DFT results

We ran DFT-r2SCAN on Nb4AlC2As (space group P-6m2, #187) and found that its (ρλ)_max (worst transport axis) is 57.0 ×10⁻¹⁶ Ω m².
When La2SiTe (space group R-3m, #166) is calculated with r2SCAN+rVV10, the color coordinate L* is 64, the a* (CIELAB colour) is -3, the color parameter b* is -5 and the metric chroma C*_ab is 5.
We ran r2SCAN+rVV10 on Ta3Te2 (space group I4/mmm, #139) and found that its mean ε2 over 800–2500 nm (interband only, no Drude term) is 19.
We ran r2SCAN+rVV10 on C12H14Cl2O4 (space group C2/c, #15) and found that its occupation n_2p per C atom is 2.6, its band center ε_2p − E_VBM of occupied C states is -4.91 eV, its occupation n_1s per H atom is 0.7, its band center ε_1s − E_VBM of occupied H states is -4.57 eV, its occupation n_2p per O atom is 4.4 and its band center ε_2p − E_VBM of occupied O states is -3.95 eV.
We ran DFT-r2SCAN on Hf2MoB6 (space group P6/mmm, #191) and found that its density of states at the Fermi level is 0.28 per eV per atom.
We ran r2SCAN+rVV10 on AgCr2Te4 (space group Fd-3m, #227) and found that its reflectance at 450 nm is 35 %, its reflectance at 550 nm is 33 %, its reflectance at 633 nm is 32 % and its reflectance at 650 nm is 32 %.
We ran DFT-r2SCAN on BaWN3 (space group C2, #5) and found that its conduction-band effective mass is 0.75 m0.
We ran r2SCAN+U on Li2FeTeO6 (space group P1, #1) and found that its occupation n_2p per O atom is 5.1 and its band center ε_2p − E_VBM of occupied O states is -2.34 eV.